DFT results

PET-MAD-S 1.6+D3(BJ) (machine-learned potential) gives As₂OSeS [P1, No. 1] (under biaxial strain of -2.4% in the (010) plane) a lowest optical phonon frequency at Γ (imaginary shown as negative) of 44.20 cm^-1.
DFT (r2SCAN) predicts that In$_{2}$AlBP$_{4}$ [Amm2, #38] has a lowest optical phonon frequency at Γ (imaginary shown as negative) of 59.66 cm^-1.
DFT-PBEsol gives ordered In$_{0.6}$Ga$_{0.4}$As [R3m, #160] ((0001) plane strained biaxially by +1.5%) a lowest optical phonon frequency at Γ (imaginary shown as negative) of 33.06 cm^-1.
DFT-PBEsol predicts that PdNi$_{2}$AgIn$_{2}$ [Cmmm, #65] has a lowest optical phonon frequency at Γ (imaginary shown as negative) of 30.05 cm^-1.
DFT-PBEsol gives RbCN [Pmmn, #59] a lowest optical phonon frequency at Γ (imaginary shown as negative) of 38.23 cm^-1, a mean high-frequency relative permittivity of 2.116 and a long-wavelength refractive index n$_{∞}$ averaged over polarisation directions of 1.455.
PET-MAD-S 1.6 (machine-learned potential) gives In$_{3}$PSb$_{2}$ [P3m1, #156] a lowest optical phonon frequency at Γ (imaginary shown as negative) of 33.21 cm^-1.
PET-OMat-S (machine-learned potential) gives Zr$_{2}$NbVN$_{4}$ [Pmm2, #25] a lowest optical phonon frequency at Γ (imaginary shown as negative) of 133.0 cm^-1.
DFT (r2SCAN) predicts that In$_{2}$BiSbO$_{8}$ [Immm, #71] has a lowest optical phonon frequency at Γ (imaginary shown as negative) of 74.38 cm^-1.
r2SCAN+D3(BJ) gives PbCdBr$_{2}$I$_{2}$ [C2/m, #12] a lowest optical phonon frequency at Γ (imaginary shown as negative) of 33.13 cm^-1.
BLYP predicts that antifluorite Mg$_{2}$C has a lowest optical phonon frequency at Γ (imaginary shown as negative) of 358.4 cm^-1, a mean high-frequency relative permittivity of 8.516, a long-wavelength refractive index n$_{∞}$ averaged over polarisation directions of 2.918 and a Δn (n$_{e}$ − n$_{o}$) of 0.000.
r2SCAN+D3(BJ) gives TiPt$_{2}$S$_{3}$Se$_{3}$ [Cm, #8] (biaxially strained by -2.25% in the (001) plane, cell otherwise fixed) a lowest optical phonon frequency at Γ (imaginary shown as negative) of 29.35 cm^-1.
DFT (r2SCAN) gives BaPdZnIn [R3m, #160] a lowest optical phonon frequency at Γ (imaginary shown as negative) of 58.98 cm^-1.